PBE+D3 run on Bi2Sb6SeSTe10 [Pm] (remark: doubtful: it includes the strain energy of another functional's geometry) finished: BiSb3SeTe5–BiSb3STe5 mixing energy (R3m endmembers as reference) = 1.222 meV/atom